Formula & Space group & Case & Theory & Remark & Result \\
\hline
2H-MoS2 & P63/mmc & Ge on Mo's site & HSE06 & - & ZPL position for hole capture by a center of charge -2 0.84 eV; relaxation energy E$_{rel}$ (hole capture, initial charge -2) 0.05 eV; peak emission energy E$_{em}$ for hole capture at charge -2 (if radiative) 0.79 eV; 300 K emission peak width (FWHM) for capture of a VBM hole by the -2 charge state 0.12 eV \\
gallium(III) nitride (GaN) & - & interstitial Al (Al$_\text{i}$) & r²SCAN with HSE06 band edges & a lower state may be missing & ZPL position for hole capture by a center of charge +1 2.28 eV; relaxation energy E$_{rel}$ (hole capture, initial charge +1) 1.44 eV; mean phonon energy ħω for hole capture at q = +1 39 meV; ΔE$_b$ (classical, nonradiative hole capture, q = +1) 0.12 eV; 300 K emission peak width (FWHM) for capture of a VBM hole by the +1 charge state 0.70 eV \\
rutile titania & - & interstitial Mg (Mg$_\text{i}$) & DD-RSH-CAM & a lower state may be missing; this method missed its lab check on levels & ZPL position for hole capture by a center of charge +1 3.52 eV; relaxation energy E$_{rel}$ (hole capture, initial charge +1) 1.12 eV; mean phonon energy ħω for hole capture at q = +1 83 meV; lower limit of the Huang-Rhys parameter for hole capture at q = +1 13.6; ΔE$_b$ (classical, nonradiative hole capture, q = +1) 1.28 eV; peak emission energy E$_{em}$ for hole capture at charge +1 (if radiative) 2.40 eV \\
InAl$_7$N$_8$ & Cm, monoclinic & Al-site W (WAl), ordered alloy, Wyckoff position 4b, coordinated by 4 N at an average distance of 1.90 Å & DD-RSH-CAM & - & ZPL energy for electron capture by the +2 charge state 2.63 eV; relaxation energy for electron capture in charge state +2 0.76 eV; average phonon energy ⟨ħω⟩ for electron trapping at a defect of charge +2 93 meV; lower bound on the HR factor for electron capture at charge +2 8.2; classical electron capture barrier ΔE$_b$ (initial charge +2) 1.14 eV; PL band maximum ħω_max for radiative capture of a CBM electron in charge state +2 1.87 eV \\
HZO (HfZrO$_4$) & P$\bar{1}$, triclinic & Zr-site Cr (CrZr), ordered phase of the alloy & DD-RSH-CAM & this method missed its lab check on levels & ZPL position for hole capture by a center of charge -2 5.00 eV; relaxation energy E$_{rel}$ (hole capture, initial charge -2) 2.26 eV; mean phonon energy ħω for hole capture at q = -2 50 meV; lower limit of the Huang-Rhys parameter for hole capture at q = -2 45.5; ΔE$_b$ (classical, nonradiative hole capture, q = -2) 0.82 eV; peak emission energy E$_{em}$ for hole capture at charge -2 (if radiative) 2.73 eV \\
ferroelectric LN & - & interstitial Cr (Cr$_\text{i}$) & r²SCAN with HSE06 band edges & a lower state may be missing; an unsure finite-size correction; the guest may have taken a host atom's site & ZPL energy for electron capture by the +4 charge state 3.20 eV; relaxation energy for electron capture in charge state +4 0.99 eV; average phonon energy ⟨ħω⟩ for electron trapping at a defect of charge +4 72 meV; lower bound on the HR factor for electron capture at charge +4 13.7; classical electron capture barrier ΔE$_b$ (initial charge +4) 1.23 eV; 300 K emission peak width (FWHM) for capture of a CBM electron by the +4 charge state 0.67 eV \\
YAG (Y3Al5O12) & Ia-3d & W on Al's site, on the 16a site with 6 O neighbours at a mean 1.92 Å & r²SCAN with HSE06 band edges & - & ZPL position for hole capture by a center of charge +1 3.43 eV; relaxation energy E$_{rel}$ (hole capture, initial charge +1) 1.06 eV; mean phonon energy ħω for hole capture at q = +1 85 meV; lower limit of the Huang-Rhys parameter for hole capture at q = +1 12.5; ΔE$_b$ (classical, nonradiative hole capture, q = +1) 1.34 eV; 300 K emission peak width (FWHM) for capture of a VBM hole by the +1 charge state 0.73 eV \\
zinc-blende InP & F-43m & interstitial B & r²SCAN+rVV10 with HSE06 band edges & a lower state may be missing & ZPL energy for electron capture by the +3 charge state 0.88 eV \\
3C-silicon carbide & - & C-site Ga (GaC) & DD-RSH-CAM & this method missed its lab check on levels & ZPL position for hole capture by a center of charge -1 1.84 eV; relaxation energy E$_{rel}$ (hole capture, initial charge -1) 0.37 eV; mean phonon energy ħω for hole capture at q = -1 79 meV; lower limit of the Huang-Rhys parameter for hole capture at q = -1 4.6; ΔE$_b$ (classical, nonradiative hole capture, q = -1) 1.48 eV; peak emission energy E$_{em}$ for hole capture at charge -1 (if radiative) 1.47 eV \\
tetragonal lead titanium oxide & P4mm, tetragonal & Pb-site Ta (TaPb) & r²SCAN with HSE06 band edges + a polaron self-interaction correction & - & ZPL position for hole capture by a center of charge +2 2.58 eV; relaxation energy E$_{rel}$ (hole capture, initial charge +2) 0.58 eV; mean phonon energy ħω for hole capture at q = +2 71 meV; lower limit of the Huang-Rhys parameter for hole capture at q = +2 8.2; ΔE$_b$ (classical, nonradiative hole capture, q = +2) 1.70 eV; 300 K emission peak width (FWHM) for capture of a VBM hole by the +2 charge state 0.51 eV \\
h-boron nitride & - & interstitial Au (Au$_\text{i}$) & DD-RSH-CAM & a lower state may be missing; this method missed its lab check on levels & ZPL position for hole capture by a center of charge 0 4.24 eV; relaxation energy E$_{rel}$ (hole capture, initial charge 0) 1.12 eV; mean phonon energy ħω for hole capture at q = 0 89 meV; ΔE$_b$ (classical, nonradiative hole capture, q = 0) 2.17 eV; peak emission energy E$_{em}$ for hole capture at charge 0 (if radiative) 3.12 eV; 300 K emission peak width (FWHM) for capture of a VBM hole by the 0 charge state 0.77 eV \\
2H-tungsten diselenide & - & Se-site I (ISe) & DD-RSH-CAM & this method missed its lab check on levels & ZPL position for hole capture by a center of charge 0 1.22 eV; relaxation energy E$_{rel}$ (hole capture, initial charge 0) 0.07 eV; peak emission energy E$_{em}$ for hole capture at charge 0 (if radiative) 1.15 eV; 300 K emission peak width (FWHM) for capture of a VBM hole by the 0 charge state 0.14 eV \\
aluminum antimonide (AlSb) & - & interstitial Fe (Fe$_\text{i}$) & DD-RSH-CAM & a lower state may be missing; not converged with the cell's size; this method missed its lab check on levels & ZPL energy for electron capture by the +2 charge state 1.15 eV; relaxation energy for electron capture in charge state +2 0.12 eV; average phonon energy ⟨ħω⟩ for electron trapping at a defect of charge +2 35 meV; lower bound on the HR factor for electron capture at charge +2 3.5; classical electron capture barrier ΔE$_b$ (initial charge +2) 2.16 eV; PL band maximum ħω_max for radiative capture of a CBM electron in charge state +2 1.03 eV \\
silicon carbodiimide nitride (Si$_2$CN$_4$) & Aea2, orthorhombic & Si-site B (BSi) & HSE06 & not checked against measurements & ZPL energy for electron capture by the 0 charge state 4.53 eV; relaxation energy for electron capture in charge state 0 1.42 eV; average phonon energy ⟨ħω⟩ for electron trapping at a defect of charge 0 80 meV; classical electron capture barrier ΔE$_b$ (initial charge 0) 1.69 eV; PL band maximum ħω_max for radiative capture of a CBM electron in charge state 0 3.11 eV; 300 K emission peak width (FWHM) for capture of a CBM electron by the 0 charge state 0.83 eV \\
Zn$_4$SeS$_3$ & P$\bar{4}$3m, cubic & Se-site As (AsSe), ordered phase of the alloy & HSE06 & not checked against measurements & ZPL energy for electron capture by the 0 charge state 2.10 eV; relaxation energy for electron capture in charge state 0 0.48 eV; average phonon energy ⟨ħω⟩ for electron trapping at a defect of charge 0 28 meV; lower bound on the HR factor for electron capture at charge 0 17.1; classical electron capture barrier ΔE$_b$ (initial charge 0) 1.37 eV; PL band maximum ħω_max for radiative capture of a CBM electron in charge state 0 1.62 eV \\
GaAl$_7$N$_8$ & Cm, monoclinic & N-site P (PN), ordered alloy, 2a site coordinated by 3 Al and 1 Ga at an average distance of 1.91 Å & DD-RSH-CAM & - & ZPL energy for electron capture by the +1 charge state 4.60 eV; relaxation energy for electron capture in charge state +1 0.69 eV; average phonon energy ⟨ħω⟩ for electron trapping at a defect of charge +1 69 meV; lower bound on the HR factor for electron capture at charge +1 9.9; classical electron capture barrier ΔE$_b$ (initial charge +1) 5.56 eV; PL band maximum ħω_max for radiative capture of a CBM electron in charge state +1 3.91 eV \\
corundum-type gallia & - & interstitial Ti (Ti$_\text{i}$) & r²SCAN with HSE06 band edges & a lower state may be missing; the guest may have taken a host atom's site; an unsure finite-size correction; a charge may not be stable & ZPL position for hole capture by a center of charge +3 3.56 eV; relaxation energy E$_{rel}$ (hole capture, initial charge +3) 1.70 eV; 300 K emission peak width (FWHM) for capture of a VBM hole by the +3 charge state 0.79 eV \\
rutile stannic oxide & P4$_2$/mnm, tetragonal & interstitial Ru (Ru$_\text{i}$) & r²SCAN with HSE06 band edges & a lower state may be missing; an unsure finite-size correction & ZPL position for hole capture by a center of charge +2 1.76 eV; relaxation energy E$_{rel}$ (hole capture, initial charge +2) 0.84 eV; mean phonon energy ħω for hole capture at q = +2 61 meV; lower limit of the Huang-Rhys parameter for hole capture at q = +2 13.7; ΔE$_b$ (classical, nonradiative hole capture, q = +2) 0.25 eV; 300 K emission peak width (FWHM) for capture of a VBM hole by the +2 charge state 0.59 eV \\
GeAsSe & Pnna, orthorhombic & Se-site P (PSe) & DD-RSH-CAM & this method missed its lab check on levels & ZPL energy for electron capture by the 0 charge state 1.28 eV; relaxation energy for electron capture in charge state 0 0.20 eV; average phonon energy ⟨ħω⟩ for electron trapping at a defect of charge 0 26 meV; lower bound on the HR factor for electron capture at charge 0 7.4; classical electron capture barrier ΔE$_b$ (initial charge 0) 1.51 eV; PL band maximum ħω_max for radiative capture of a CBM electron in charge state 0 1.09 eV \\
FeSi-type RuSi & P213 & interstitial Cu & HSE06 & an unsure finite-size correction; a lower state may be missing; this method missed its lab check on levels & ZPL position for hole capture by a center of charge 0 0.45 eV; relaxation energy E$_{rel}$ (hole capture, initial charge 0) 0.08 eV; peak emission energy E$_{em}$ for hole capture at charge 0 (if radiative) 0.37 eV; 300 K emission peak width (FWHM) for capture of a VBM hole by the 0 charge state 0.15 eV \\
cubic diamond (carbon) & - & interstitial Ag (Ag$_\text{i}$) & HSE06 & a lower state may be missing; not converged with the cell's size; this method missed its lab check on levels & ZPL energy for electron capture by the +1 charge state 3.13 eV; relaxation energy for electron capture in charge state +1 0.73 eV; average phonon energy ⟨ħω⟩ for electron trapping at a defect of charge +1 58 meV; lower bound on the HR factor for electron capture at charge +1 12.5; classical electron capture barrier ΔE$_b$ (initial charge +1) 1.97 eV; PL band maximum ħω_max for radiative capture of a CBM electron in charge state +1 2.40 eV \\
2H-tungsten disulphide & - & W-site Hf (HfW) & r²SCAN+rVV10 with HSE06 band edges & - & ZPL position for hole capture by a center of charge -2 0.82 eV; relaxation energy E$_{rel}$ (hole capture, initial charge -2) 0.01 eV; 300 K emission peak width (FWHM) for capture of a VBM hole by the -2 charge state 0.05 eV \\
polar orthorhombic hafnium dioxide & Pca2$_1$, orthorhombic & O-site N (NO), at the 4a Wyckoff position with 3 Hf + 1 O neighbours, average distance 2.21 Å & HSE06 & not checked against measurements & ZPL energy for electron capture by the 0 charge state 3.74 eV; relaxation energy for electron capture in charge state 0 1.21 eV; average phonon energy ⟨ħω⟩ for electron trapping at a defect of charge 0 52 meV; lower bound on the HR factor for electron capture at charge 0 23.5; classical electron capture barrier ΔE$_b$ (initial charge 0) 1.32 eV; PL band maximum ħω_max for radiative capture of a CBM electron in charge state 0 2.53 eV \\
zinc-blende GeSi & - & Ge-site F (FGe) & HSE06 & - & ZPL energy for electron capture by the 0 charge state 0.55 eV \\
silicon (Si) & - & interstitial Ta (Ta$_\text{i}$) & r²SCAN with HSE06 band edges & a lower state may be missing; a charge may not be stable & ZPL energy for electron capture by the +1 charge state 0.58 eV; relaxation energy for electron capture in charge state +1 0.10 eV; average phonon energy ⟨ħω⟩ for electron trapping at a defect of charge +1 32 meV; lower bound on the HR factor for electron capture at charge +1 3.1; classical electron capture barrier ΔE$_b$ (initial charge +1) 0.56 eV; 300 K emission peak width (FWHM) for capture of a CBM electron by the +1 charge state 0.18 eV \\
indium gallium zinc oxide (ZnInGaO$_4$) & R3m, rhombohedral & interstitial Pt (Pt$_\text{i}$) & r²SCAN with HSE06 band edges & a lower state may be missing; an unsure finite-size correction & ZPL energy for electron capture by the +4 charge state 1.76 eV; relaxation energy for electron capture in charge state +4 1.61 eV \\
α-aluminum trifluoride & R$\bar{3}$c, rhombohedral & interstitial Cl (Cl$_\text{i}$) & r²SCAN with HSE06 band edges & a lower state may be missing; the guest may have taken a host atom's site & ZPL position for hole capture by a center of charge -1 5.43 eV; relaxation energy E$_{rel}$ (hole capture, initial charge -1) 3.17 eV; 300 K emission peak width (FWHM) for capture of a VBM hole by the -1 charge state 1.01 eV \\
alpha-silicon nitride & - & Si-site Mg (MgSi), Wyckoff position 6c, coordinated by 4 N at an average distance of 1.73 Å & DD-RSH-CAM & - & ZPL energy for electron capture by the -1 charge state 5.02 eV; relaxation energy for electron capture in charge state -1 0.98 eV; average phonon energy ⟨ħω⟩ for electron trapping at a defect of charge -1 93 meV; lower bound on the HR factor for electron capture at charge -1 10.5; classical electron capture barrier ΔE$_b$ (initial charge -1) 4.18 eV; PL band maximum ħω_max for radiative capture of a CBM electron in charge state -1 4.04 eV \\
polar orthorhombic zirconium oxide & - & O-site F (FO), at the 4a Wyckoff position with 3 Zr + 1 O neighbours, average distance 2.23 Å & DD-RSH-CAM & this method missed its lab check on levels & ZPL position for hole capture by a center of charge 0 5.80 eV; relaxation energy E$_{rel}$ (hole capture, initial charge 0) 1.08 eV; mean phonon energy ħω for hole capture at q = 0 66 meV; lower limit of the Huang-Rhys parameter for hole capture at q = 0 16.2; ΔE$_b$ (classical, nonradiative hole capture, q = 0) 5.19 eV; peak emission energy E$_{em}$ for hole capture at charge 0 (if radiative) 4.73 eV \\
zircon-type ZrSiO$_4$ & - & Zr-site Ti (TiZr) & r²SCAN with HSE06 band edges & this method missed its lab check on levels & ZPL position for hole capture by a center of charge -1 4.14 eV; relaxation energy E$_{rel}$ (hole capture, initial charge -1) 0.75 eV; mean phonon energy ħω for hole capture at q = -1 89 meV; lower limit of the Huang-Rhys parameter for hole capture at q = -1 8.5; ΔE$_b$ (classical, nonradiative hole capture, q = -1) 3.81 eV; 300 K emission peak width (FWHM) for capture of a VBM hole by the -1 charge state 0.63 eV \\
rhombohedral barium titanium oxide & - & interstitial Ar (Ar$_\text{i}$) & r²SCAN with HSE06 band edges & the carriers may be the host's own; a lower state may be missing; the guest may have taken a host atom's site & ZPL energy for electron capture by the +3 charge state 3.15 eV; relaxation energy for electron capture in charge state +3 0.94 eV; average phonon energy ⟨ħω⟩ for electron trapping at a defect of charge +3 90 meV; lower bound on the HR factor for electron capture at charge +3 10.5; classical electron capture barrier ΔE$_b$ (initial charge +3) 1.30 eV; 300 K emission peak width (FWHM) for capture of a CBM electron by the +3 charge state 0.70 eV \\
zinc-blende AlAs & F-43m & Ba on Al's site & r²SCAN with HSE06 band edges & this method missed its lab check on levels & ZPL position for hole capture by a center of charge -1 1.24 eV; relaxation energy E$_{rel}$ (hole capture, initial charge -1) 0.26 eV; mean phonon energy ħω for hole capture at q = -1 28 meV; lower limit of the Huang-Rhys parameter for hole capture at q = -1 9.1; ΔE$_b$ (classical, nonradiative hole capture, q = -1) 0.95 eV; 300 K emission peak width (FWHM) for capture of a VBM hole by the -1 charge state 0.28 eV \\